First-principles data

Compound	System	Method	Remark	Difference in mean electrostatic potential at the atomic sites (layer 8 minus layer 7, counted from the bottom) [mV]
an 8-layer stack of WS2 in AbA BcB CaC AbA BcB CaC AbA BcB stacking	sites lettered from the bottom, anions in capitals	HSE06 on r2SCAN+rVV10 geometries	not checked against measurements	-54.3